Relaxed structures from a DFT study of these cases:
- MoO2Br2 adsorbed on a full inhibitor layer of bis(dimethylamino)dimethylsilane (bound by SiMe2(NMe2)2 → SiC4H12N* + C2H6N*; 1.3 per nm²) on bare W(110)
- the reaction [C2H6N]* + MoO2Br2 → Br* + [C2H6N]MoO2Br* at a full inhibitor layer of bis(dimethylamino)dimethylsilane (bound by SiMe2(NMe2)2 → SiC4H12N* + C2H6N*; 1.3 per nm²) on bare W(110)
- the reaction MoO2Br2 → MoO2Br* + Br* at a full inhibitor layer of bis(dimethylamino)dimethylsilane (bound by SiMe2(NMe2)2 → SiC4H12N* + C2H6N*; 1.3 per nm²) on bare W(110)
- MoO2Br2 adsorbed on a full inhibitor layer of bis(dimethylamino)dimethylsilane (bound by SiMe2(NMe2)2 → SiC4H12N* + C2H6N*; 1.3 per nm²), less one molecule per cell, on bare W(110)
- the reaction MoO2Br2 → MoO2Br* + Br* at a full inhibitor layer of bis(dimethylamino)dimethylsilane (bound by SiMe2(NMe2)2 → SiC4H12N* + C2H6N*; 1.3 per nm²), less one molecule per cell, on bare W(110)

They can include metastable forms and reference structures, such as a clean host or a free molecule. Learned potentials proposed many of the starting structures, and made any amorphous part.

A slab (Br2C6H18MoN2O2SiW84), relaxed in r2SCAN+rVV10 with the first 42 atoms held:
116
Lattice="12.9382 0 0 -5.9863 11.47 0 0 0 25" pbc="T T F"
W 3.862 0.273 6
W 11.586 0.819 6
W 6.373 1.365 6
W 1.159 1.912 6
W 8.883 2.458 6
W 3.669 3.004 6
W -1.545 3.55 6
W 6.179 4.096 6
W 0.965 4.643 6
W 8.69 5.189 6
W 3.476 5.735 6
W -1.738 6.281 6
W 5.986 6.827 6
W 0.772 7.374 6
W 8.497 7.92 6
W 3.283 8.466 6
W -1.931 9.012 6
W 5.793 9.558 6
W 0.579 10.104 6
W -4.635 10.651 6
W 3.09 11.197 6
W 0 0 8.235
W 7.724 0.546 8.235
W 2.51 1.092 8.235
W 10.235 1.639 8.235
W 5.021 2.185 8.235
W -0.193 2.731 8.235
W 7.531 3.277 8.235
W 2.317 3.823 8.235
W 10.042 4.37 8.235
W 4.828 4.916 8.235
W -0.386 5.462 8.235
W 7.338 6.008 8.235
W 2.124 6.554 8.235
W -3.09 7.101 8.235
W 4.635 7.647 8.235
W -0.579 8.193 8.235
W 7.145 8.739 8.235
W 1.931 9.285 8.235
W -3.283 9.832 8.235
W 4.441 10.378 8.235
W -0.772 10.924 8.235
W -1.754 6.303 10.429
W 3.858 0.272 10.479
W 11.587 0.817 10.499
W 6.379 1.374 10.487
W 1.166 1.919 10.484
W 8.88 2.44 10.48
W 3.673 2.997 10.455
W -1.543 3.55 10.455
W 6.191 4.111 10.477
W 0.972 4.622 10.484
W 8.681 5.18 10.476
W 3.473 5.739 10.473
W 5.99 6.843 10.463
W 0.776 7.377 10.481
W 8.486 7.915 10.48
W 3.297 8.469 10.472
W -1.927 9.025 10.467
W 5.797 9.565 10.477
W 0.566 10.114 10.477
W -4.639 10.649 10.477
W 3.084 11.194 10.484
W 2.537 1.084 12.613
W 10.241 1.647 12.596
W 5.019 2.194 12.603
W 10.062 4.371 12.603
W 4.816 4.936 12.566
W -0.444 5.44 12.551
W -3.094 7.105 12.583
W 4.645 7.651 12.601
W 7.162 8.723 12.636
W 1.936 9.334 12.613
W -3.271 9.812 12.635
W -0.768 10.901 12.629
W -5.966 11.444 12.628
W 7.507 3.306 12.696
W 2.344 3.804 12.669
W 7.364 6.004 12.733
W 2.141 6.612 12.72
W -0.577 8.198 12.701
W 7.719 0.587 12.761
W -0.163 2.727 12.809
W 4.475 10.39 12.796
O 0.377 6.721 13.97
N 7.52 4.621 14.459
H 7.661 1.486 14.741
H 9.67 4.768 14.73
H 5.448 4.407 14.887
Mo 0.107 4.742 14.928
Si 2.461 10.397 14.858
N 4.285 10.286 15.072
Br 2.689 4.988 15.16
H 4.211 8.163 15.176
C 8.726 4.69 15.298
H 10.695 0.864 15.398
Br 0.326 2.247 15.42
C 6.402 4.521 15.412
C 7.866 0.641 15.454
H 5.797 8.89 15.531
C 4.718 9.005 15.665
H 6.039 11.224 15.734
C 4.957 11.358 15.816
H 8.809 3.803 15.938
O -1.239 5.074 15.89
H 8.727 5.588 15.927
H 6.927 0.499 15.992
H 6.352 5.417 16.044
H 1.913 8.192 15.969
H 8.617 1.066 16.125
H 6.513 3.639 16.057
C 1.698 9.245 16.15
H 0.614 9.371 16.113
H 4.476 8.972 16.734
H 4.68 11.332 16.879
H 2.046 9.513 17.154

A slab (Br2C6H18MoN2O2SiW84), relaxed in r2SCAN+rVV10 with the first 42 atoms held:
116
Lattice="12.9382 0 0 -5.9863 11.47 0 0 0 25" pbc="T T F"
W 3.862 0.273 6
W 11.586 0.819 6
W 6.373 1.365 6
W 1.159 1.912 6
W 8.883 2.458 6
W 3.669 3.004 6
W -1.545 3.55 6
W 6.179 4.096 6
W 0.965 4.643 6
W 8.69 5.189 6
W 3.476 5.735 6
W -1.738 6.281 6
W 5.986 6.827 6
W 0.772 7.374 6
W 8.497 7.92 6
W 3.283 8.466 6
W -1.931 9.012 6
W 5.793 9.558 6
W 0.579 10.104 6
W -4.635 10.651 6
W 3.09 11.197 6
W 0 0 8.235
W 7.724 0.546 8.235
W 2.51 1.092 8.235
W 10.235 1.639 8.235
W 5.021 2.185 8.235
W -0.193 2.731 8.235
W 7.531 3.277 8.235
W 2.317 3.823 8.235
W 10.042 4.37 8.235
W 4.828 4.916 8.235
W -0.386 5.462 8.235
W 7.338 6.008 8.235
W 2.124 6.554 8.235
W -3.09 7.101 8.235
W 4.635 7.647 8.235
W -0.579 8.193 8.235
W 7.145 8.739 8.235
W 1.931 9.285 8.235
W -3.283 9.832 8.235
W 4.441 10.378 8.235
W -0.772 10.924 8.235
W 1.123 1.934 10.427
W 3.872 0.279 10.484
W 11.576 0.803 10.475
W 6.369 1.343 10.506
W 8.877 2.439 10.476
W 3.656 3.006 10.464
W -1.558 3.559 10.466
W 6.179 4.081 10.493
W 0.96 4.647 10.475
W 8.681 5.181 10.478
W 3.471 5.725 10.464
W -1.741 6.291 10.466
W 5.993 6.83 10.467
W 0.777 7.376 10.46
W 8.498 7.918 10.482
W 3.303 8.47 10.469
W -1.92 9.043 10.49
W 5.798 9.547 10.464
W 0.594 10.111 10.456
W -4.633 10.656 10.466
W 3.091 11.187 10.476
W 2.461 1.102 12.582
W 10.256 1.651 12.6
W -0.194 2.711 12.628
W 10.077 4.375 12.61
W 4.782 4.915 12.595
W -0.384 5.477 12.622
W 2.119 6.564 12.628
W -3.075 7.097 12.621
W 4.64 7.626 12.611
W -0.562 8.168 12.615
W 7.141 8.709 12.617
W 1.952 9.26 12.62
W 6.931 11.444 12.578
W 7.754 0.586 12.714
W 7.498 3.308 12.701
W 2.31 3.864 12.657
W 7.386 6.003 12.709
W -3.327 9.847 12.738
W 4.994 2.205 12.798
W 4.46 10.366 12.771
W -0.718 10.845 12.801
N 7.43 4.658 14.452
Mo 3.821 0.483 14.729
H 7.503 1.443 14.668
O -0.691 10.789 14.744
O 4.799 2.064 14.774
H 5.301 4.62 14.799
H 9.556 4.667 14.818
Si 2.56 10.431 14.838
Br 1.59 2.564 14.889
N 4.398 10.482 15.038
H 10.643 1.117 15.207
C 6.259 4.661 15.346
H 4.486 8.379 15.328
C 7.873 0.657 15.385
C 8.592 4.702 15.355
Br -3.699 9.97 15.448
H 12.082 0.152 15.545
H 6.02 9.238 15.564
C 10.994 0.19 15.671
C 4.939 9.29 15.726
H 8.611 5.635 15.933
H 6.986 0.437 15.98
H 8.616 1.19 15.98
H 6.25 3.778 15.994
H 8.571 3.85 16.046
H 6.254 5.571 15.956
H 2.22 8.244 16.051
H 0.816 9.316 16.135
C 1.906 9.278 16.182
H 10.765 0.217 16.745
H 4.734 9.344 16.802
H 2.225 9.631 17.17

A slab (Br2C6H18MoN2O2SiW84), relaxed in r2SCAN+rVV10 with the first 42 atoms held:
116
Lattice="12.9382 0 0 -5.9863 11.47 0 0 0 25" pbc="T T F"
W 3.862 0.273 6
W 11.586 0.819 6
W 6.373 1.365 6
W 1.159 1.912 6
W 8.883 2.458 6
W 3.669 3.004 6
W -1.545 3.55 6
W 6.179 4.096 6
W 0.965 4.643 6
W 8.69 5.189 6
W 3.476 5.735 6
W -1.738 6.281 6
W 5.986 6.827 6
W 0.772 7.374 6
W 8.497 7.92 6
W 3.283 8.466 6
W -1.931 9.012 6
W 5.793 9.558 6
W 0.579 10.104 6
W -4.635 10.651 6
W 3.09 11.197 6
W 0 0 8.235
W 7.724 0.546 8.235
W 2.51 1.092 8.235
W 10.235 1.639 8.235
W 5.021 2.185 8.235
W -0.193 2.731 8.235
W 7.531 3.277 8.235
W 2.317 3.823 8.235
W 10.042 4.37 8.235
W 4.828 4.916 8.235
W -0.386 5.462 8.235
W 7.338 6.008 8.235
W 2.124 6.554 8.235
W -3.09 7.101 8.235
W 4.635 7.647 8.235
W -0.579 8.193 8.235
W 7.145 8.739 8.235
W 1.931 9.285 8.235
W -3.283 9.832 8.235
W 4.441 10.378 8.235
W -0.772 10.924 8.235
W 3.867 0.257 10.453
W 11.591 0.834 10.504
W 6.384 1.373 10.479
W 1.16 1.921 10.478
W 8.879 2.438 10.472
W 3.677 2.981 10.46
W -1.553 3.556 10.45
W 6.186 4.105 10.473
W 0.945 4.633 10.481
W 8.679 5.181 10.47
W 3.479 5.738 10.455
W -1.739 6.291 10.469
W 5.984 6.836 10.473
W 0.78 7.38 10.478
W 8.488 7.908 10.475
W 3.295 8.475 10.477
W -1.93 9.011 10.459
W 5.794 9.561 10.466
W 0.579 10.113 10.475
W -4.634 10.653 10.476
W 3.088 11.188 10.489
W 10.238 1.671 12.597
W 4.997 2.189 12.624
W 2.337 3.826 12.639
W 10.059 4.377 12.59
W 4.792 4.917 12.587
W -0.434 5.425 12.617
W -3.116 7.077 12.609
W 4.629 7.667 12.619
W -0.56 8.233 12.646
W 7.132 8.692 12.628
W -3.289 9.771 12.629
W -0.754 10.913 12.597
W 6.97 11.423 12.604
W 7.707 0.594 12.738
W 2.584 1.079 12.652
W 7.478 3.317 12.691
W 7.358 6.001 12.73
W 2.139 6.585 12.653
W 1.957 9.321 12.671
W 4.462 10.397 12.794
W -0.205 2.768 12.911
N 7.325 4.63 14.459
H 7.517 1.521 14.683
H 5.166 4.535 14.737
Br 0.371 6.727 14.736
O 0.065 2.639 14.802
Mo 1.988 2.557 14.878
H 9.423 4.695 14.895
Si 2.536 10.484 14.873
Br -4.261 11.294 14.881
H 10.418 1.306 15.11
N 4.366 10.645 15.056
C 6.118 4.569 15.302
C 7.749 0.683 15.396
C 8.452 4.686 15.41
H 11.923 0.503 15.548
H 4.606 8.577 15.463
C 10.839 0.437 15.635
H 6.07 9.551 15.647
C 4.989 9.537 15.812
H 6.792 0.457 15.871
H 6.097 3.655 15.908
O 3.043 3.326 15.976
H 6.065 5.442 15.962
H 8.41 5.599 16.016
H 8.414 1.16 16.119
H 8.429 3.815 16.077
H 2.369 8.383 16.275
H 0.889 9.348 16.311
C 1.98 9.4 16.318
H 10.559 0.511 16.694
H 4.783 9.639 16.884
H 2.293 9.86 17.261
